DFT results

Cu9Zn2Ge in P4/mmm; PBEsol; density of states N(E) averaged over approximately EF ± 0.4 eV: 0.279 states/eV per atom
La4BiS7 in P-4m2, at 4 GPa; PBEsol; density of states N(E) averaged over approximately EF ± 0.4 eV: 0.211 states/eV per atom